Calculated properties

Crystal; Space group; Theory; Result; measured
SrFe2AsN; Cmcm, orthorhombic; r2SCAN+SOC; "orbital moment μL of Fe for b-axis magnetisation 0.078 μB; iron orbital moment m_orb for S ∥ a 0.042 μB"; -
Sr2Al; C2/m; r²SCAN; "principal EFG component Vzz at the Al site 1.33 ×10²¹ V/m²; asymmetry parameter of the electric field gradient at Al 0.26; unsigned quadrupole coupling constant (QCC) of Al 4.71 MHz; highest-frequency Al NQR line 1.40 MHz"; -
Fr2RbMnO4; Imm2, orthorhombic; r2SCAN+SOC; "magnetocrystalline anisotropy constant 0.0099 MJ/m³; magnetic anisotropy energy (MAE) 0.012 meV per magnetic atom"; -
samarium sesquioxide (Sm2O3); C2/m, monoclinic; r2SCAN0; ΔHf -3.76 eV/atom; formation enthalpy -1815.4 kJ/mol (B-type monoclinic)
alpha-GeTe; R3m; revTPSS, Reuss's bound, as under hydrostatic pressure; bulk modulus B0 35 GPa; bulk modulus 49.9 GPa
Na3Tl3IrO8; R-3m, rhombohedral; r²SCAN; total DOS at the Fermi energy calculated with SOC 0.10 per eV per atom; -
MgFeRh4Al2; P4/mmm, tetragonal; r2SCAN+SOC; "Fe orbital moment for magnetization along the c axis 0.056 μB; Rh orbital moment for magnetization along the c axis 0.016 μB; iron orbital moment m_orb for S ∥ a 0.054 μB; rhodium orbital moment m_orb for S ∥ a 0.015 μB"; -
tetragonal InGaAs2(100) [zincblende (110)] covered by cuprite Cu2O(110); -; r2SCAN+rVV10; interface dipole Δ -0.08 eV; -